Task: estimate the r²SCAN on HSE06 geometries result for the Mg_B defect in cubic boron nitride (F-43m) (charge 0, spin 1/2, about C3v symmetry, nucleus: B with 4 N at 1.53 to 1.57 Å, 1.53 Å from the atom with the most spin, mean of 3 alike) (remark: in a test radical the isotropic part was over 25% off the all-electron value).
Answer: isotropic ¹¹B hyperfine coupling a -15.3 MHz and axial ¹¹B hyperfine coupling b (A∥ = a + 2b) 1.05 MHz